First-principles data

[PBEsol] Si: silicon with 2 B added and 3 Si removed, in charge state −1, structure 40b3bb: energy from the start = -0.37 eV
[PBEsol] HfO2: monoclinic HfO2 with 1 Si and 2 H added, and 1 Hf and 1 O removed, in charge state −2, structure add84e: energy from the start = -2.53 eV
[PBEsol] GaAs: GaAs with 2 N and 1 H added, and 2 As and 1 Ga removed, in charge state −2, structure 510fa2: energy from the start = 3.59 eV
[PBEsol] Al2O3: α-Al2O3 with 4 N added and 2 O removed, in charge state −2, structure f4a38b: energy from the start = -2.46 eV
[PBEsol] SiO2: α-quartz with 1 N and 1 O added, structure d92c02: energy from the start = -4.30 eV